Simulation summary

r2SCAN ΔSCF on r2SCAN+rVV10 geometries run on bare (0001)-oriented β-Si3N4 surface, C atom (bonded to 3 H and Al, and to Si of the surface) of intact adsorbed AlMe2Cl, adsorption density 0.67 nm⁻² (remark: not checked against measurements; the surface is metastable, as it has a lower form; at best metastable, as a reacted form is lower) finished: core-level C 1s binding-energy shift (relative to C bonded to 3 H and Al in gaseous AlMe2Cl) = 1.25 eV, initial-state part of the C 1s shift (relative to C bonded to 3 H and Al in gaseous AlMe2Cl) = 2.69 eV, final-state (screening) part of the C 1s shift (relative to C bonded to 3 H and Al in gaseous AlMe2Cl) = -1.44 eV